Formula	Space group	Case	Functional	Remark	E_surf [J/m^2]
Na2Ba3Sr3Ca2B6N12	P-1	(1 -1 0) facet	r2SCAN meta-GGA	may be polar	1.15